Cd6Se5Te (Cm), ε_biax = +2.25% in the (010) plane, all other strains zero / r2SCAN (remark: doubtful) / total energy per atom referenced to zero strain: 8.955 meV per atom